Calculated properties

## (100)-oriented Si$_{0.5}$Ge$_{0.5}$ with a 2×1 surface whose dimer atoms each carry one H, etch step (*Ge)(*Si)(*SiH)Ge(OH) + H2O(g) + H2O(g) → (*Ge)(*SiH)Ge(OH)2 + *SiH + H2O(g) (H2O breaking the Ge-Si back bond, with a second H2O as the proton's relay), initial Ge coordination: O 1.81, Si 2.40, Si 2.48, Ge 2.45 Å, 2.40 Å bond broken, cell area 1.22 nm²
RPBE//r2SCAN+rVV10 results
remark: not checked against measurements; one random arrangement of the alloy
co-adsorption energy of both molecules before reaction (negative if bound): -0.10 eV
reaction energy (from the separated reactants to the separated products): 0.71 eV
reaction energy (from the separated reactants to the adsorbed products, before desorption): 0.72 eV
desorption energy of the gaseous product: -0.01 eV

## single Na adatom on clean GaN(10$\bar{1}$0)
HSE06//r2SCAN+rVV10 results
remark: the same calculation in r2SCAN+rVV10 missed its lab check on barriers
hopping diffusion barrier in the easiest direction: 0.163 eV
hopping diffusion barrier in the second easiest direction: 0.840 eV